r2SCAN+rVV10 gives bilayer WSSe a normal stiffness of 73.0 GPa/nm, a shear stiffness of 24.5 GPa/nm and a gap between the layers' outermost nuclei of 3.20 Å.
r2SCAN+rVV10 predicts that a two-layer Nb2Te6I slab has a normal stiffness of 45.3 GPa/nm, a shear stiffness of 15.2 GPa/nm and a gap between the layers' outermost nuclei of 1.62 Å.